First-principles data

- gas-phase reaction e + GeF₃(NH₂) → NH₂⁺ + GeF₃ + 2e: ωB97M-V//ωB97X-D3(BJ) (remark: not checked against measurements) thermodynamic energy threshold E_thr at 0 K 14.93 eV
- removal of NH₂ from gaseous GaF(NH₂) to leave GaF: r2SCAN-D4//ωB97X-D3(BJ) (remark: not checked against measurements) bond strength (BDE, 0 K) 1.26 eV